Within LAK on r2SCAN geometries, a Ga atom (bonded to 4 O; 2.39 Å from the defect) at interstitial H (charge +1; as a hydroxyl; nearest metals Ga at 2.4 Å, Ga at 2.5 Å, Ga at 2.5 Å, Ga at 2.6 Å and Ga at 3.0 Å) in amorphous Ga2O3 (remark: such values missed their lab check; a learned potential made the glass) is found to have a C_Q(⁷¹Ga) of 23.0 MHz.

The etch step (*C)3Si• + Br2(g) → (*C)3SiBr + Br(g) (the dangling bond taking Br from Br2) on 4H-SiC(0001) with a single hydrogen atom chemisorbed on each first-layer Si atom (0.98 nm² surface cell) was studied in HSE06-D3(BJ)//r2SCAN+rVV10 with a ωB97M-V cluster correction (remark: r2SCAN+rVV10 missed its lab check on barriers; no saddle was found; on the hexagonally stacked one of this polytype's two terraces; semilocal DFT tends to lower or remove radicals' barriers), where its overall barrier height (greatest energy of any state above any preceding one, desorption steps included) equals 0.21 eV.

The 11 non-hydroxyl O atoms (those within 4 Å of the defect) at interstitial H (charge -1; as a hydroxyl; nearest metals Zn at 2.4 Å, Zn at 2.5 Å, Zn at 2.7 Å, Zn at 2.8 Å and Zn at 2.8 Å) in amorphous In-Zn oxide (In:Zn = 1:5) was studied in r2SCAN (remark: not checked against measurements; a learned potential made the glass; it may ionize in a larger cell; metals trap two of the electrons, and in HSE06 such forms are almost never as stable as charge +1; without the cell's charged background, about 0.2 eV higher per unit of positive charge), where its average defect-induced change in the initial-state O 1s binding energy of the same atoms equals -0.09 eV.

Zn2SnO4 (P4122) containing 7.7×10²⁰ cm⁻³ substitutional Ti on Zn sites (3.12% site fraction) (ordered neutral dopants, site CN = 6 (O neighbors), undoped-host lattice (r2SCAN), w/o SOC) was studied in LAK on r2SCAN geometries (remark: not checked against measurements), where its theoretical intrinsic band gap of the host material equals 2.267 eV.

Within harmonic transition-state theory on optB88-vdW//rev-vdW-DF2, the step in which adsorbed cyclo[CH2CH2CH2CH2CHCH] gives up H to the Si-terminated MoSi2(10-11) surface of hexagonal MoSi2, leaving cyclo[CH2CH2CH2CHCHCH]* (remark: the same calculation in rev-vdW-DF2 missed its lab check on barriers) is found to have a base-10 logarithm of the forward reaction rate constant in s⁻¹ at 200 °C of -1.3, a base-10 logarithm of the forward reaction rate constant in s⁻¹ at 300 °C of 1.2, a base-10 logarithm of the forward reaction rate constant in s⁻¹ at 400 °C of 3.0, a base-10 logarithm of the per-site reverse rate constant in s⁻¹ at 300 °C and unit coverages of 3.4 and a log10 of the reaction probability per gas-surface collision at 300 °C of -5.1.

Within r2SCAN molecular dynamics, the recoil ejection of HfF from the surface of rearranged form of amorphous HfO2 with F, then modified (O replaced by 2 F: 3.3 per nm²) (single-trajectory MD, 15.31 eV recoil of the whole HfF group along the outward surface normal, 1 Hf-O and 5 Hf-F bonds to the surface, Hf 2.21 Å below the highest atom, 1.19 nm² cell, 0 K) (remark: may be off, as the trajectory didn't conserve energy well; a learned potential made the glass) is found to have a ΔE_pot at 140.55 fs of 8.21 eV, a ΔE_pot at 164.54 fs of 8.37 eV, a ΔE_pot at 188.53 fs of 7.79 eV, a ΔE_pot at 209.53 fs of 8.48 eV and a ΔE_pot at 236.53 fs of 8.89 eV.

Within harmonic transition-state theory on optB88-vdW//rev-vdW-DF2, the reaction Ni(iPr-amd)2* → Ni(iPr-amd)* + iPr-amd* on Ni/Si-terminated NiSi(111) (iPr-amd: N,N'-diisopropylacetamidinate) (remark: the same calculation in rev-vdW-DF2 missed its lab check on barriers; the surface itself rearranges; no saddle was found on the path) is found to have a base-10 logarithm of the forward reaction rate constant in s⁻¹ at 200 °C of 5.3, a base-10 logarithm of the forward reaction rate constant in s⁻¹ at 300 °C of 6.8, a base-10 logarithm of the forward reaction rate constant in s⁻¹ at 400 °C of 7.8 and a base-10 logarithm of the per-site reverse rate constant in s⁻¹ at 300 °C and unit coverages of -15.4.

the product complex of the gas-phase ligand exchange GeH4 + Al(CH3)2Cl → GeH3Cl + AlH(CH3)2 (singlet) was studied in r2SCAN-D4//ωB97X-D3(BJ) (remark: not checked against measurements), where its enthalpy at 298 K with respect to the infinitely separated reactants equals 72.6 kJ mol⁻¹.

Within r2SCAN, an H atom (neighbours In at 1.83 Å (which has 5 O), In at 2.10 Å (5 O); nearest O at 2.49 and 2.59 Å) at an O vacancy holding two H (charge 0; as two H on metals; the missing O was bonded to 1 In and 2 Ga; nearest metals Ga at 1.8 Å, In at 2.2 Å, Ga at 2.4 Å, Ga at 3.4 Å and Ga at 3.8 Å) in amorphous phase of In-Ga-Zn-O with 2:3:1 cation stoichiometry (remark: such values missed their lab check, which had only other elements; a learned potential made the glass) is found to have a ²H quadrupole coupling constant C_Q of 0.037 MHz and an EFG tensor asymmetry of 0.66.

the oxygen vacancy (V_O) close to the interface of ZnO(11-20) with amorphous Al2O3 (3.5 Å deep in the a-Al2O3 layer measured from interface 2, bonded to 3 Al) was studied in HSE06 (remark: one site in one model; a nearby site is lower; a lower state of another sort isn't counted; not converged with the cell's size; a lower structure may be missing; this method missed its lab check), where its defect effective U parameter centered on charge state +1 equals 0.34 eV.

the gas-phase dissociative electron attachment e⁻ + Hf(allyl)(NMe2)3 → Hf(NMe2)3 + allyl⁻ was studied in r2SCAN-D4//ωB97X-D3(BJ) (remark: not checked against measurements), where its 0 K thermochemical threshold energy equals 2.42 eV.

A primary B recoil in BN (F-43m) (primary knock-on atom with 4 bonds to N, initial kinetic energy 117 eV, directed along [-1 1 0.2], 43° from head-on with a bonded neighbor, aimed 0.3 Å wide of the B atom 2.5 Å ahead, one 184-atom simulation at 0 K) was studied in r2SCAN molecular dynamics, where its displacement of the primary knock-on atom from its lattice site at 1.98 fs equals 0.89 Å, its displacement of the primary knock-on atom from its lattice site at 2.99 fs equals 1.32 Å, its displacement of the primary knock-on atom from its lattice site at 4.59 fs equals 1.95 Å, its displacement of the primary knock-on atom from its lattice site at 6.85 fs equals 2.59 Å, its displacement of the primary knock-on atom from its lattice site at 10.2 fs equals 3.48 Å and its displacement of the primary knock-on atom from its lattice site at 15.04 fs equals 4.05 Å.

gaseous Ti(O)H2 (name: dihydridooxotitanium) was studied in B2GP-PLYP-D3(BJ)//ωB97X-D3(BJ) (remark: this method's mean absolute error is over its lab check's limit), where its AEA equals 1.54 eV.

Cd on Ga's site next to a vacancy of Ga in zinc-blende GaP (F-43m) (in its lowest form at each charge) was studied in HSE06 (remark: the pair may not be bound; not checked against measurements), where its E(2-/3-) - E_VBM equals 1.34 eV, its pressure coefficient of the (-2/-3) charge transition level with respect to the valence band edge equals 47 meV/GPa and its d[EC − ε(-2/-3)]/dP equals -68 meV/GPa.

Within B2GP-PLYP-D3(BJ)//ωB97X-D3(BJ), gaseous MoCl5(SMe) (name: pentachloro(methanethiolato)molybdenum) (remark: not checked against measurements) is found to have a vertical electron affinity (VEA) of 3.47 eV.

Within r2SCAN, a Ga atom (bonded to 4 O; 3.95 Å from the defect) at an O vacancy holding two H (charge 0; as two H on metals; the missing O was bonded to 3 Ga; nearest metals Ga at 2.0 Å, Ga at 2.1 Å, Ga at 2.5 Å, Ga at 3.4 Å and In at 3.5 Å) in amorphous InGaO_x (In/Ga = 1/5) (remark: such values missed their lab check; a learned potential made the glass) is found to have a C_Q(⁷¹Ga) of -15.6 MHz and an EFG tensor asymmetry of 0.64.

Within rev-vdW-DF2, an ordered monolayer of the carboxylic acid C7H6O2 (R-COOH → RCOO* + ½ H2, R = phenyl) on bare θ-TaN(0001), ending in Ta (3.36 molecules/nm², 1 per cell) (remark: this kind of calculation missed its lab check; a carboxylate has bent over, and binds through its carbon too) is found to have a height of the monolayer's topmost atom above that of the uncoated surface, excluding hydrogen atoms of 5.6 Å.

A surface N atom (bonded to 5 Ti, and to Si of the adsorbate; 0.4 Å above the adsorbate-free surface's top heavy atom) beside intact adsorbed SiBr4 on clean TiN(100) surface (at a coverage of 0.86/nm²) was studied in r2SCAN ΔSCF on r2SCAN+rVV10 geometries (remark: its lab check passed, but had no case like this; partly dissociated, with a bond stretched by over 18%; at best metastable, as a reacted form is lower), where its N 1s BE (vs. EF, one-point calibration to experiment) equals 397.37 eV, its nitrogen 1s core-electron binding energy shift (ΔCEBE) from the same level in the substrate equals 0.15 eV, its initial-state N 1s chemical shift referenced to the substrate signal equals 0.17 eV and its N 1s XPS shift due to final-state effects, measured from the substrate's own peak equals -0.02 eV.

Within rev-vdW-DF2, solid In2(C8H5F3NO)2(OtBu)4 (C8H5F3NO has SMILES [O-]C(=Cc1ccccn1)C(F)(F)F) (molecular crystal, space group P21/c, Z = 4 in the primitive cell, hypothetical structure based on the Al analogue) is found to have an average indium–oxygen bond length of 2.125 Å, an average indium–nitrogen bond length of 2.284 Å, a closest intermolecular C···H contact of 2.56 Å, a min. intermol. C-C dist. of 3.28 Å and a min. intermol. H-H dist. of 2.17 Å.

Within r2SCAN, Au hopping between interstitial positions in TiTaN2 (I41/amd) (chemically ordered alloy) is found to have a QB(Au, TS) from Bader charge analysis of -0.02 e, a m_Au at the TS of 0 μ_B, a relaxation volume ΔV_rel at the transition state of 30.7 Å3, a minimum Au-N distance at the transition state of 1.95 Å, a minimum Au-Ti distance at the transition state of 2.27 Å and a minimum Au-Ta distance at the transition state of 2.41 Å.

Within r2SCAN+rVV10//rev-vdW-DF2, TiCl* dissociation to Ti* + Cl* on Al-terminated Al3Ti(110) at a preadsorbed Al(CH3) density of 5.7 nm⁻² (surface cell area 1.4 nm²) (remark: this method puts whole depositions too far uphill; the layer rearranges into a lower form than its reference; an adsorbed state may be short-lived; the layer has a lower arrangement that the search missed; the search may have missed a lower arrangement of the layer) is found to have a reaction energy for separately adsorbed reactants and products of 0.37 eV.

The ligand transfer F* + Hhfac → hfac* + HF, which hands hfac to a top Ca atom (originally bonded to 7 F) on (111)-oriented CaF2 surface (1.52 nm² surface cell) was studied in ωB97M-V//r2SCAN+rVV10 (remark: r2SCAN+rVV10 missed its lab check on barriers; a higher saddle may lie on the way; a lower path may exist; no saddle was found), where its overall barrier height with desorption, max(Ej − Ei) for state j after state i equals 1.02 eV.

Hf(CH3O) adsorbed on the Hf/N-terminated HfN(100) surface was studied in rev-vdW-DF2 (remark: this method missed its lab check), where its ΔE_form (ref. Hf(s), CH4(g), H2O(g), H2(g)) equals 0.72 eV.

Within r2SCAN-D4//ωB97X-D3(BJ), the reactant complex of the gas-phase protolysis Ta(OH)3I2 + H2O → Ta(OH)4I + HI (singlet) (remark: not checked against measurements) is found to have an enthalpy at 298 K with respect to the infinitely separated reactants of -57.4 kJ mol⁻¹.